First-principles data

Rb2PbO3 [Cmc21] (-3% biaxial strain in the (001) plane) was studied in PET-MAD-S 1.6 (machine-learned potential), where its ΔE vs. the undeformed cell equals 11.31 meV per atom and its mean in-plane normal stress in the tension-positive convention equals -3.091 GPa.